DFT results

crystal & space group & case & theory & remark & result \\
\hline
ordered Zr0.5Ti0.5Si & Pmn21 & Hf dopant on a Ti site, 1 in 8 & r2SCAN & - & density of electronic states g(E) within roughly 0.4 eV on either side of the Fermi level 0.337 states/eV per atom \\
zirconium nickel telluride Zr6NiTe2 & P-62m & - & PBEsol & - & density of electronic states g(E) within roughly 0.4 eV on either side of the Fermi level 0.756 states/eV per atom \\
barium phosphide Ba3P & P-31m & - & r2SCAN+SOC & - & density of electronic states g(E) within roughly 0.4 eV on either side of the Fermi level 1.091 states/eV per atom \\
MAX-phase Ti2CGe & - & - & PBEsol & - & density of electronic states g(E) within roughly 0.4 eV on either side of the Fermi level 0.424 states/eV per atom \\
TiHf2C2N & I4mm & Zr dopant on a Hf site (next to 2 C and 4 N), 1 in 10 & PBE & - & density of electronic states g(E) within roughly 0.4 eV on either side of the Fermi level 0.234 states/eV per atom \\
hafnium rhenium silicide HfReSi & P-62m & - & MS2 & - & density of electronic states g(E) within roughly 0.4 eV on either side of the Fermi level 0.290 states/eV per atom \\
ordered FeTe1.5S0.5 & Pm & - & PBEsol & - & density of electronic states g(E) within roughly 0.4 eV on either side of the Fermi level 0.359 states/eV per atom; mixing enthalpy with respect to Pnnm FeTe2 and Pnnm FeS2 97.50 meV/atom \\
Cu6SeS5 & P3m1 & neutral Cu vacancy (site 6 of 6), 36-atom cell & r2SCAN & - & density of electronic states g(E) within roughly 0.4 eV on either side of the Fermi level 0.378 states/eV per atom \\
Ti2HfCN2 & Imm2 & - & r2SCAN & - & density of electronic states g(E) within roughly 0.4 eV on either side of the Fermi level 0.328 states/eV per atom \\
B2 LiMg & - & - & r2SCAN & - & density of electronic states g(E) within roughly 0.4 eV on either side of the Fermi level 0.384 states/eV per atom \\
1T-platinum(IV) selenide & P-3m1 & - & PBE & - & density of electronic states g(E) within roughly 0.4 eV on either side of the Fermi level 0.254 states/eV per atom \\
Sn2Si3C4Ge & Cm & - & r2SCAN & - & density of electronic states g(E) within roughly 0.4 eV on either side of the Fermi level 0.095 states/eV per atom \\
osbornite (titanium(III) nitride) & - & In dopant on a Ti site, 1 in 16 & r2SCAN & - & density of electronic states g(E) within roughly 0.4 eV on either side of the Fermi level 0.372 states/eV per atom \\
Li2CdPd & Fm-3m & - & AM05 & - & density of electronic states g(E) within roughly 0.4 eV on either side of the Fermi level 0.306 states/eV per atom \\
zinc silicon diarsenide (ZnSiAs2) & R3m & Ga dopant on a Zn site, 25% Ga & LDA & - & density of electronic states g(E) within roughly 0.4 eV on either side of the Fermi level 0.191 states/eV per atom \\
GeSSe & P3m1 & - & rev-vdW-DF2 & - & density of electronic states g(E) within roughly 0.4 eV on either side of the Fermi level 0.235 states/eV per atom \\
V4Sn3GeH4 & P-6m2 & - & PBE & - & density of electronic states g(E) within roughly 0.4 eV on either side of the Fermi level 0.751 states/eV per atom; mixing enthalpy with respect to P-6m2 VSnH and P-6m2 VGeH 22.18 meV/atom \\
niobium tungsten sulfide NbWS4 & P-6m2 & - & GFN1-xTB (tight binding) & doubtful: the average over energy may be far from the value at the Fermi level itself, and can even change the other way & density of electronic states g(E) within roughly 0.4 eV on either side of the Fermi level 0.490 states/eV per atom \\
VNbSe4 & P-6m2 & neutral Se vacancy (next to 3 V), 24-atom cell & PBE+D3(BJ) & - & density of electronic states g(E) within roughly 0.4 eV on either side of the Fermi level 0.631 states/eV per atom; net spin magnetisation per cell 0.008 μB; highest spin moment of any atom 0.001 μB \\
fluorite-type Al2Cu & Fm-3m & neutral Al antisite on the Cu site, 24-atom cell & r2SCAN & - & density of electronic states g(E) within roughly 0.4 eV on either side of the Fermi level 0.259 states/eV per atom \\
HfNbCN & P4/mmm & under +1.5% of biaxial strain in the (001) plane (on the ordered crystal's own axes) & PBE & - & density of electronic states g(E) within roughly 0.4 eV on either side of the Fermi level 0.352 states/eV per atom \\
tantalum niobium antimonide Ta2NbSb & Ama2 & - & r2SCAN & - & density of electronic states g(E) within roughly 0.4 eV on either side of the Fermi level 0.449 states/eV per atom; mixing enthalpy with respect to Pm-3n Nb3Sb and Pm-3n Ta3Sb 0.592 meV/atom \\
Pb2Ge2Se3Te3 & Cm & - & LDA & - & density of electronic states g(E) within roughly 0.4 eV on either side of the Fermi level 0.521 states/eV per atom \\
intermetallic NbVGa6 & C2/m & - & PBEsol & - & density of electronic states g(E) within roughly 0.4 eV on either side of the Fermi level 0.287 states/eV per atom \\